Q: What does PET-MAD-S 1.6 (machine-learned potential) give for CuRuTi (I4mm)?
A: The lowest optical phonon at the zone centre (negative if imaginary) is 169.0 cm⁻¹.

Task: estimate the optB88-vdW result for Al₂CoRu (Fm3̄m).
Answer: volume 12.7 Å³ per atom